## amorphous Si0.8In0.2O1.16N0.5 on 4H-SiC
DFT-r2SCAN results
remark: a learned potential made the glass
insulator mass density ρ: 3.152 g/cm^3
gate dielectric optical permittivity ε_opt: 2.865

## a-Si0.6Sr0.4O0.97N0.42/4H-SiC interface
DFT-r2SCAN results
remark: a learned potential made the glass
insulator mass density ρ: 3.364 g/cm^3
gate dielectric optical permittivity ε_opt: 2.892

## a-In2Zn2O5/GaN interface
DFT-r2SCAN results
remark: a learned potential made the glass
insulator mass density ρ: 6.184 g/cm^3
gate dielectric optical permittivity ε_opt: 4.580

## amorphous Y0.9Zn0.1O1.45 on GaN
DFT-r2SCAN results
remark: a learned potential made the glass
insulator mass density ρ: 4.930 g/cm^3
gate dielectric optical permittivity ε_opt: 3.766

## amorphous Y0.6Ge0.4O1.7 on GaN
DFT-r2SCAN results
remark: a learned potential made the glass
insulator mass density ρ: 4.705 g/cm^3
gate dielectric optical permittivity ε_opt: 3.373

## a-In0.7Sc0.3O1.29N0.14/Si interface
DFT-r2SCAN results
remark: a learned potential made the glass; this method failed its lab check
insulator mass density ρ: 5.699 g/cm^3

## a-Al0.6Hf0.4O1.7/GaP interface
DFT-r2SCAN results
remark: a learned potential made the glass; this method failed its lab check
insulator mass density ρ: 5.740 g/cm^3
gate dielectric optical permittivity ε_opt: 3.253

## a-Ga0.7Hf0.3O1.65/GaN interface
DFT-r2SCAN results
remark: a learned potential made the glass
insulator mass density ρ: 6.268 g/cm^3
gate dielectric optical permittivity ε_opt: 3.545

## a-Ta2O5/InGaP2 interface
DFT-r2SCAN results
remark: a learned potential made the glass; this method failed its lab check
insulator mass density ρ: 6.855 g/cm^3
gate dielectric optical permittivity ε_opt: 3.909

## a-Si0.6Mg0.4O1.6/GaN interface
DFT-r2SCAN results
remark: a learned potential made the glass
insulator mass density ρ: 2.463 g/cm^3
gate dielectric optical permittivity ε_opt: 2.311

## amorphous SmTaO4 on GaN
DFT-r2SCAN results
remark: a learned potential made the glass
insulator mass density ρ: 7.445 g/cm^3
gate dielectric optical permittivity ε_opt: 3.973

## amorphous Ta0.9Si0.1O2.45 on Si
DFT-r2SCAN results
remark: a learned potential made the glass; this method failed its lab check
insulator mass density ρ: 6.318 g/cm^3
gate dielectric optical permittivity ε_opt: 3.670

## a-Mg0.7Lu0.3O1.15/GaN interface
DFT-r2SCAN results
remark: a learned potential made the glass
insulator mass density ρ: 5.410 g/cm^3
gate dielectric optical permittivity ε_opt: 3.194

## a-Hf0.7Al0.3O1.35N0.34/InP interface
DFT-r2SCAN results
remark: a learned potential made the glass; this method failed its lab check
insulator mass density ρ: 7.747 g/cm^3
gate dielectric optical permittivity ε_opt: 4.285

## a-Y2O3/Si interface
DFT-r2SCAN results
remark: a learned potential made the glass; this method failed its lab check
insulator mass density ρ: 4.997 g/cm^3
gate dielectric optical permittivity ε_opt: 3.810

## a-B0.8Ge0.2O1.37N0.15/InGaAs2 interface
DFT-r2SCAN results
remark: a learned potential made the glass; this method failed its lab check
insulator mass density ρ: 2.180 g/cm^3
gate dielectric optical permittivity ε_opt: 2.249

## a-Mg0.6B0.4O1.2/Si interface
DFT-r2SCAN results
remark: a learned potential made the glass; this method failed its lab check
insulator mass density ρ: 2.448 g/cm^3
gate dielectric optical permittivity ε_opt: 2.427

## amorphous AlLuO3 on InAs
DFT-r2SCAN results
remark: a learned potential made the glass; this method failed its lab check
insulator mass density ρ: 6.543 g/cm^3
gate dielectric optical permittivity ε_opt: 3.216

## amorphous Ga0.9Sc0.1O1.5 on GaN
DFT-r2SCAN results
remark: a learned potential made the glass
insulator mass density ρ: 4.796 g/cm^3
gate dielectric optical permittivity ε_opt: 3.409

## amorphous Y0.6Si0.4O1.24N0.31 on 4H-SiC
DFT-r2SCAN results
remark: a learned potential made the glass
insulator mass density ρ: 4.155 g/cm^3
gate dielectric optical permittivity ε_opt: 3.518

## a-Mg2Y2O5/WSe2 monolayer interface
DFT-r2SCAN results
remark: a learned potential made the glass; this method failed its lab check
insulator mass density ρ: 4.183 g/cm^3
gate dielectric optical permittivity ε_opt: 3.437

## a-Si0.7B0.3O1.85/WSe2 monolayer interface
DFT-r2SCAN results
remark: a learned potential made the glass; this method failed its lab check
insulator mass density ρ: 2.131 g/cm^3
gate dielectric optical permittivity ε_opt: 2.112

## a-Er0.5Si0.5O1.27N0.32/MoS2 monolayer interface
DFT-r2SCAN results
remark: a learned potential made the glass; this method failed its lab check
insulator mass density ρ: 5.832 g/cm^3
gate dielectric optical permittivity ε_opt: 3.307

## a-Sc0.6Y0.4O1.5/4H-SiC interface
DFT-r2SCAN results
remark: a learned potential made the glass
insulator mass density ρ: 4.289 g/cm^3
gate dielectric optical permittivity ε_opt: 4.027

## a-P0.7Al0.3O2.2/GaSb interface
DFT-r2SCAN results
remark: a learned potential made the glass; this method failed its lab check
insulator mass density ρ: 2.059 g/cm^3
gate dielectric optical permittivity ε_opt: 2.005

## a-Zr0.6Ba0.4O1.6/4H-SiC interface
DFT-r2SCAN results
remark: a learned potential made the glass
insulator mass density ρ: 4.974 g/cm^3
gate dielectric optical permittivity ε_opt: 3.666

## a-BO1.09N0.27/4H-SiC interface
DFT-r2SCAN results
remark: a learned potential made the glass
insulator mass density ρ: 1.680 g/cm^3
gate dielectric optical permittivity ε_opt: 2.234

## a-LaYO3/InGaAs2 interface
DFT-r2SCAN results
remark: a learned potential made the glass; this method failed its lab check
insulator mass density ρ: 5.471 g/cm^3
gate dielectric optical permittivity ε_opt: 3.926

## a-Ga0.7Zr0.3O1.65/Ge interface
DFT-r2SCAN results
remark: a learned potential made the glass; this method failed its lab check
insulator mass density ρ: 5.036 g/cm^3
gate dielectric optical permittivity ε_opt: 3.700

## a-B2O3/GaAs interface
DFT-r2SCAN results
remark: a learned potential made the glass; this method failed its lab check
insulator mass density ρ: 1.553 g/cm^3
gate dielectric optical permittivity ε_opt: 1.930

## a-Mg0.7Al0.3O0.99N0.11/4H-SiC interface
DFT-r2SCAN results
remark: a learned potential made the glass
insulator mass density ρ: 2.856 g/cm^3
gate dielectric optical permittivity ε_opt: 2.931

## amorphous Si0.8Al0.2O1.9 on monolayer WS2
DFT-r2SCAN results
remark: a learned potential made the glass; this method failed its lab check
insulator mass density ρ: 2.261 g/cm^3
gate dielectric optical permittivity ε_opt: 2.173